gaseous Al(AsH3), name: (arsine)aluminium
functional: binary-encounter-Bethe (BEB) theory on G0W0 levels//ωB97X-D3(BJ)
remark: not checked against measurements
total electron-impact ionization cross section at 8 eV: 1.29 Å²
total electron-impact ionization cross section at 10 eV: 2.52 Å²
total electron-impact ionization cross section at 12 eV: 3.70 Å²
total electron-impact ionization cross section at 15 eV: 5.51 Å²
total electron-impact ionization cross section at 20 eV: 7.96 Å²
total electron-impact ionization cross section at 30 eV: 10.3 Å²

second transition state in the aqueous cleavage of the Ge-O bond of Ge(OH)3-OSiH3 (a cluster model of SiGe's oxide) by OH⁻, no further explicit waters, etchant at 1 mol/L, associative path; at this point: Ge-O breaks
functional: B3LYP-D4/C-PCM
Ge-O distance (bond to the leaving group): 2.638 Å
magnitude of the imaginary frequency: 107 cm-1